Within r2SCAN+rVV10, the etch step (*O)2SnF2 + HF(g) → (*O)SnF3···*OH (HF adding across the Sn-O back bond; once the site has reacted with 1 HF; Sn in place of the reacting Si atom; the site also has a dative bond to *OH) on OH-terminated SiO2(101) (α-cristobalite, single silanols, 4.9 OH nm⁻²) (cell area 1.63 nm²) (remark: charges from the smooth valence density) is found to have an overall Bader (AIM) charge on the atoms of gas-phase origin at the TS geometry of -0.04 e and an overall Bader (AIM) charge on the atoms of gas-phase origin with the products adsorbed on the surface of -0.03 e.